Calculated properties

compound, symmetry, theory, gap slope with pressure [meV/GPa], computed gap slope with log volume [eV], computed least direct gap slope with log volume [eV], hydrostatic bulk modulus [GPa]
monoclinic AgBSe₂, "C2/m, no. 12", r²SCAN+rVV10, -301, 4.82, 4.13, 16.0